triclinic ordered Zn<sub>0.5</sub>Hg<sub>0.5</sub>GeP<sub>1.5</sub>As<sub>0.5</sub> in P1, no. 1
functional: SevenNet-l3i5+D3(BJ) (machine-learned potential)
bulk modulus: 73 GPa

triclinic ordered Mg<sub>0.3</sub>Zn<sub>0.1</sub>Cd<sub>0.6</sub>S<sub>0.2</sub>Te<sub>0.8</sub> in P1, no. 1
functional: PET-MAD-S 1.6 (machine-learned potential)
transverse speed of sound in a polycrystal: 1.725 km/s
elastic Debye temperature: 182.3 K

tetragonal TiAu<sub>8</sub> intermetallic in I4/mmm, no. 139, neutral vacancy on the Au sublattice (next to 10 Au and 2 Ti), 27-atom cell
functional: r2SCAN
density of states within about 0.4 eV of the Fermi level: 0.660 states/eV per atom

orthorhombic Ti<sub>3</sub>Nb<sub>2</sub>Ru<sub>6</sub>Al intermetallic in Pmm2, no. 25, Sc on the Ti site (next to 8 Ru), 1 in 6
functional: HSE06
remark: doubtful: the average over energy may be far from the value at the Fermi level itself, and can even change the other way
density of states within about 0.4 eV of the Fermi level: 0.191 states/eV per atom

tetragonal strontium cobalt gold nitride Sr<sub>2</sub>CoAuN in P4/mmm, no. 123, Fe on the Au site, 1 in 6
functional: BEEF-vdW
remark: doubtful: it includes the strain energy of another functional's geometry
substitution energy: 3.11 eV

(11-20)-oriented trigonal tin mercury sulfide SnHgS<sub>2</sub> surface in P-3m1, no. 164, 9.1 Å film
functional: PBEsol
calculated smallest direct gap: 0.316 eV

monoclinic francium sodium bromide Fr<sub>2</sub>Na<sub>3</sub>Br<sub>5</sub> in C2/m, no. 12
functional: HSE06
calculated widest gap near the Fermi level: 4.899 eV
calculated gap between filled and empty levels: 4.899 eV

hexagonal Ag<sub>2</sub>PdSn intermetallic in P-6m2, no. 187, (11-20) face, 9.0 Å film
functional: r2SCAN
work function: 4.29 eV